Computed values

HSE06 run on Zr5CrN6 (space group No. 12) (remark: not the ground state) finished: magnetic moment = 0.2 μB per atom